formula, space group, theory, remark, alloy formation enthalpy from the Pc parent compounds MgCdSe2 and MgCdS2 [meV atom⁻¹]
monoclinic MgCdSeS, #7, HSE06, doubtful: it includes the strain energy of another functional's geometry, 20.65